Calculated properties

Task: estimate the r2SCAN result for Ti3InN (space group Pm-3m) (-1% biaxial strain in the (001) plane).
Answer: density 6.136 g/cm³, mean distance to the nearest neighbour 2.257 Å, shortest distance from N to its first shell of neighbours 2.070 Å, longest distance from N to its first shell of neighbours 2.152 Å and strain normal to the (001) plane 2.921 %
Experimentally, unstrained Ti3InN (cubic, Pm-3m) has a density of 6.15 g/cm³ (X-ray density).

Q: What does r2SCAN give for PbTiAlSnO6 (space group #6)?
A: The density is 6.614 g/cm³, the mean distance to the nearest neighbour is 1.928 Å, the lattice constant a is 5.698 Å, the lattice constant b is 3.693 Å, the lattice constant c is 6.056 Å and the β of the conventional cell is 101.9 °.

Q: What does r2SCAN give for Cs4IF3 (space group Pm-3m)?
A: The density is 3.750 g/cm³, the mean distance to the nearest neighbour is 3.409 Å, the lattice constant a is 6.817 Å, the mean distance from F to its 6 nearest neighbours is 3.409 Å and the mean distance from I to its 6 nearest neighbours is 3.409 Å.

Task: estimate the HSE06 result for Cu4Cd2SiGeS8 (space group Pm).
Answer: density 4.379 g/cm³, mean distance to the nearest neighbour 2.264 Å, lattice constant a 6.296 Å, lattice constant b 7.689 Å, lattice constant c 6.550 Å and β of the conventional cell 90.09 °